We ran optB88-vdW//r²SCAN+rVV10 on tricarbonyl(trimethylenemethane)ruthenium adsorbed on a full inhibitor layer of (dimethylamino)trimethylsilane (bound by SiMe3(NMe2) + H* → SiC3H9* + C2H7N; 3.9 per nm²), less one molecule per cell, on amorphous Ta2O5 surface with an OH density of 4.7 nm⁻² (supercell area of 1.27 nm²) (remark: not checked against measurements; one patch of a glass that a learned potential made; the slab has a lower form) and found that its molecular ΔE_ads (negative for binding) is -0.66 eV.
When a manganese-on-carbon substitution in 3C-silicon carbide (F-43m, no. 216) (charge +1, 2 unpaired electrons, Mn relaxed off the site, like an interstitial beside a vacancy, no free-carrier scattering) is calculated with r²SCAN + T-matrix and Boltzmann transport (remark: this method missed its lab check on dopants that give free carriers; the defect's scattering is probably a little low; leaves out scattering by the defect's spin or reorientation; may not be converged in the phonon mesh; rough, as it's largely extrapolated to long waves), the kL (300 K, defect conc. 1e21 cm⁻³) is 81.6 W m-1 K-1.
We ran DD-r²SCAN on Cr replacing Ga (CrGa) in zincblende GaAs (μ_tot(q = 0) = 3 μB, μ_tot(q = -1) = 4 μB) and found that its total mass-weighted distortion ΔQ (0/-1) is 2.35 amu^½ Å and its peak atomic displacement for the 0/-1 charge-state pair is 0.11 angstrom.
We ran rev-vdW-DF2 on the reaction cyclo[C(CH2CH3)(SiCl2)CHCHCHCH]* → cyclo[C(CH2CH3)(SiCl)CHCHCHCH]* + Cl* on Si-terminated NiSi2(111) and found that its dTS(Si-Cl), breaking bond is 2.40 angstrom, its TS imaginary mode frequency with a frozen slab (absolute value) is 59 1/cm, its net adsorbate charge at the transition state from Bader analysis is -1.17 e and its zero-point energy contribution to the forward activation barrier is -0.03 eV.
When a free-standing HfO2 slab (parent phase: polar orthorhombic Pca21, orientation: (011), cation layers: 8) (polar axis c, in-plane lattice relaxed, with areas as cut, with 1 × (OH⁻ added on the positive face and H⁺ added on the negative face) per 37 Å² cell) is calculated with r²SCAN+rVV10 (remark: not checked against measurements), the surface energy per unit area (mean of both faces, relative to the crystal and free H2O at 0 K) is 1.43 J/m2, the energy with respect to the bulk monoclinic (P21/c) phase and isolated H2O at 0 K is 458.5 meV per cation and the parent-crystal ΔE vs. bulk monoclinic (P21/c) is 44.8 meV per cation.
We ran rev-vdW-DF2 on the surface dissociation step Al(CH3)F2* + * → Al(CH3)F* + F* on Al/Co-terminated CoAl(110) (remark: this method puts whole depositions too far uphill) and found that its reaction energy E_rxn, non-interacting separate adsorbates is 0.54 eV.
When a surface Ru atom (bonded to 9 Ru, and to C of the adsorbate; level with the adsorbate-free surface's top heavy atom; one of 4 alike) beside reacted Pt(MeCp)Me3 (split into C2H6Pt (on Ru), C6H7 (on Ru) and CH3 (on Ru)) on bare Ru(0001) (coverage 0.99 per nm²) is calculated with r²SCAN on r²SCAN+rVV10 geometries (remark: other products may be lower), the ground-state Bader charge of Ru is 0.12 e, the Ru Bader charge (core-hole state, incl. hole charge) is -0.18 e and the full span of initial-state Ru 3d5/2 XPS shifts within the set of like atoms (highest − lowest) is 0.13 eV.
When a lone Ru adatom on the Ga-alloyed W(110) surface, with Ga in 25% of top-layer sites is calculated with transition-state theory on PBEsol with r²SCAN+rVV10's prefactor (remark: not checked against measurements; the added element's arrangement is assumed), the jump rate per path along the easiest diffusion direction at 25 °C is 4.4e-09 s⁻¹, the jump rate per path along the easiest diffusion direction at 100 °C is 5.9e-05 s⁻¹, the jump rate per path along the easiest diffusion direction at 250 °C is 3.0 s⁻¹ and the jump rate per path along the easiest diffusion direction at 400 °C is 1200 s⁻¹.
We ran r²SCAN + Boltzmann transport with a constant relaxation time on Na2Li5Sn4 (R-3m, #166) (r2SCAN lattice parameters and atomic positions) (remark: this method missed its lab check on Hall coefficients for a constant mean free path; so anisotropic that a polycrystal's value can lie far from the mean; numerically unsure, as it hardly conducts in one direction) and found that its ordinary Hall effect (OHE) coefficient in a weak a-axis magnetic field at 295 K (negative for electrons) is -1.03 ×10⁻¹⁰ m³/C, its ordinary part of the weak-field Hall coefficient at 295 K for H//c (RH < 0 if electron-like) is -1.98 ×10⁻¹⁰ m³/C and its ordinary Hall effect (OHE) coefficient averaged over orientations at 295 K (weak field, negative for electrons) is -1.35 ×10⁻¹⁰ m³/C.
We ran rev-vdW-DF2 on CHNC(CH3)NC(ads) on Rh(111) (remark: this method missed its lab check) and found that its formation energy referenced to gas-phase CH4, NH3 and H2 is 4.44 eV.
We ran r²SCAN with semicore states on a Ga atom (bonded to 5 O at 1.87 to 2.00 Å) in amorphous oxide with a metal composition of In:Ga:Zn = 4:2:3 (no defects, quench #1) (remark: such values missed their lab check; a learned potential made the glass) and found that its NQCC C_Q for Ga-71 is 13.9 MHz.
When H interstitial in amorphous In-Ga-Zn-O (In:Ga:Zn = 2:1:1) (q = -1, H–Zn = 1.61 and 1.73 Å, nearest O at 2.55 Å from H) is calculated with r²SCAN (remark: a learned potential made the glass; this method's wavenumbers just missed their lab check), the top harmonic frequency among the H vibrations is 1663 1/cm and the Bader net charge on hydrogen is -0.44 e.